First-principles data

Compound; Space group; Case; Method; PBEsol decomposition energy ΔE_decomp (compound minus competing-phase mixture) [meV per atom]
LiPd2Ag2; R-3m; compare: mixture; PBEsol against the same mixture; 38
Sr2Pd2GeP; #187; compare: mixture; PBEsol against the same mixture; 45
NaLiMg2Cl6; #146; compare: mixture; PBEsol against the same mixture; 33
PdHgPb; #216; compare: mixture; PBEsol against the same mixture; 26
Na2AlSi; #129; compare: mixture; PBEsol against the same mixture; 21
kagome metal potassium vanadium antimonide; -; compare: mixture; PBEsol against the same mixture; -48
KNa(NO2)2; #12; compare: mixture; PBEsol against the same mixture; 32
ordered Hf0.25Zr0.75; #221; compare: mixture; PBEsol against the same mixture; 70
LiPdH; #123; compare: mixture; PBEsol against the same mixture; 3
SrCu2O2; I41/amd; compare: mixture; PBEsol against the same mixture; 25
Th3C2As; #164; compare: mixture; PBEsol against the same mixture; 6
Y3PdC; Cmcm; compare: mixture; PBEsol against the same mixture; 62